Computed values

## BaCuF4 (space group P4/mbm, no. 127)
GGA-PBEsol results
remark: without LO-TO splitting
highest zone-center phonon frequency: 482 cm⁻¹

## Nb2V3Al (space group R-3m, no. 166), biaxially strained by -1.2% in the (11-20) plane
HSE results
remark: without LO-TO splitting
highest zone-center phonon frequency: 469 cm⁻¹

## ZrCdGa2 (space group P4/mmm, no. 123)
HSE results
remark: without LO-TO splitting
highest zone-center phonon frequency: 214 cm⁻¹

## CaZnO2 (space group P-4m2, no. 115)
PET-OMAD-S (machine-learned potential) results
remark: without LO-TO splitting
highest zone-center phonon frequency: 479 cm⁻¹

## InAl3PSb3 (space group R3m, no. 160), under uniaxial strain of -2% in the [11-20] direction
PET-OMAD-S+D3(BJ) (machine-learned potential) results
remark: without LO-TO splitting
highest zone-center phonon frequency: 426 cm⁻¹

## Co2HfGa (space group P4/mmm, no. 123), biaxially strained by -1.5% in the (001) plane
r²SCAN results
remark: without LO-TO splitting
highest zone-center phonon frequency: 251 cm⁻¹

## Y3ZnGa3Ge2 (space group P-62m)
MACE-MPA-0 (machine-learned potential) results
remark: without LO-TO splitting
highest zone-center phonon frequency: 185 cm⁻¹

## Ti4Pt4Pb3Si (space group Pmm2, no. 25)
PET-OMat-S (machine-learned potential) results
remark: without LO-TO splitting
highest zone-center phonon frequency: 315 cm⁻¹